Simulation summary

Na₂TmWO₄(PO₄) (Ibca)
functional: DFT (r2SCAN)
conduction-band density-of-states effective mass: 4.8 m₀
conduction-band effective DOS at 300 K: 2.7e+20 per cm³
gap to the next-higher conduction band: 0.00 eV
effective mass (holes): 11 m₀
m*_DOS,h: 12 m₀
valence band effective density of states Nv at 300 K: 1.1e+21 per cm³

NaSb₂F₇·H₂O (P2₁/c)
functional: DFT (r2SCAN)
conduction-band density-of-states effective mass: 2.4 m₀
conduction-band effective DOS at 300 K: 9.6e+19 per cm³
gap to the next-higher conduction band: 0.00 eV
effective mass (holes): 3.5 m₀
m*_DOS,h: 4.0 m₀
valence band effective density of states Nv at 300 K: 2e+20 per cm³

RbTa3O6(SeO3)2 (P-3m1)
functional: DFT (r2SCAN)
conduction-band density-of-states effective mass: 1.9 m₀
conduction-band effective DOS at 300 K: 6.4e+19 per cm³
gap to the next-higher conduction band: 0.15 eV
effective mass (holes): 2.9 m₀
m*_DOS,h: 3.8 m₀
valence band effective density of states Nv at 300 K: 1.9e+20 per cm³

lead pyroarsenate (Pb₂As₂O₇) (C2/m)
functional: DFT (r2SCAN)
conduction-band density-of-states effective mass: 0.95 m₀
conduction-band effective DOS at 300 K: 2.3e+19 per cm³
gap to the next-higher conduction band: 1.04 eV
effective mass (holes): 1.0 m₀
m*_DOS,h: 1.7 m₀
valence band effective density of states Nv at 300 K: 5.8e+19 per cm³

C₆H₁₄Cl₂N₂O₂Pt (Pc)
functional: r2SCAN+rVV10
conduction-band density-of-states effective mass: 10 m₀
conduction-band effective DOS at 300 K: 8.5e+20 per cm³
gap to the next-higher conduction band: 0.00 eV
effective mass (holes): 34 m₀
m*_DOS,h: 13 m₀
valence band effective density of states Nv at 300 K: 1.2e+21 per cm³

Pb₂CoTeO₆ (R3̄)
functional: r2SCAN+U
conduction-band density-of-states effective mass: 0.64 m₀
conduction-band effective DOS at 300 K: 1.3e+19 per cm³
energy offset of the next same-spin conduction band: 0.69 eV
effective mass (holes): 3.0 m₀
m*_DOS,h: 6.7 m₀
valence band effective density of states Nv at 300 K: 4.4e+20 per cm³

NpBr₂Cl₃ (Imm2)
functional: r2SCAN+rVV10
conduction-band density-of-states effective mass: 8.3 m₀
conduction-band effective DOS at 300 K: 6e+20 per cm³
energy offset of the next same-spin conduction band: 0.16 eV
effective mass (holes): 11 m₀
m*_DOS,h: 13 m₀
valence band effective density of states Nv at 300 K: 1.2e+21 per cm³

Cm(OH)₃ (P6₃/m)
functional: DFT (r2SCAN)
conduction-band density-of-states effective mass: 0.49 m₀
conduction-band effective DOS at 300 K: 8.6e+18 per cm³
energy offset of the next same-spin conduction band: 1.17 eV
effective mass (holes): 9.6 m₀
m*_DOS,h: 16 m₀
valence band effective density of states Nv at 300 K: 1.7e+21 per cm³

Rb₃CuSi₄ (Pmmn)
functional: DFT (r2SCAN)
conduction-band density-of-states effective mass: 0.95 m₀
conduction-band effective DOS at 300 K: 2.3e+19 per cm³
gap to the next-higher conduction band: 0.00 eV
effective mass (holes): 0.65 m₀
m*_DOS,h: 3.8 m₀
valence band effective density of states Nv at 300 K: 1.8e+20 per cm³

CaNbWO6 (Pc)
functional: r2SCAN+U
conduction-band density-of-states effective mass: 5.0 m₀
conduction-band effective DOS at 300 K: 2.8e+20 per cm³
energy offset of the next same-spin conduction band: 0.17 eV
effective mass (holes): 2.0 m₀
m*_DOS,h: 3.6 m₀
valence band effective density of states Nv at 300 K: 1.7e+20 per cm³

Li3Tl2Br5 (C2/m)
functional: r2SCAN+rVV10
conduction-band density-of-states effective mass: 1.0 m₀
conduction-band effective DOS at 300 K: 2.5e+19 per cm³
gap to the next-higher conduction band: 0.86 eV
effective mass (holes): 0.74 m₀
m*_DOS,h: 0.74 m₀
valence band effective density of states Nv at 300 K: 1.6e+19 per cm³

Li₃TbHo₂Se₆ (C2/m)
functional: DFT (r2SCAN)
conduction-band density-of-states effective mass: 1.2 m₀
conduction-band effective DOS at 300 K: 3.1e+19 per cm³
gap to the next-higher conduction band: 0.57 eV
effective mass (holes): 0.77 m₀
m*_DOS,h: 2.1 m₀
valence band effective density of states Nv at 300 K: 7.9e+19 per cm³